Computed values

According to r2SCAN meta-GGA, MnFeCo$_2$Ni$_6$ (Pm) has a formation energy from the elements of 0.01 eV atom⁻¹.

At the r²SCAN+D3(BJ)-ATM level, ScTi5W2Zn4 (I4/mmm) shows a formation energy from the elements of -0.21 eV atom⁻¹.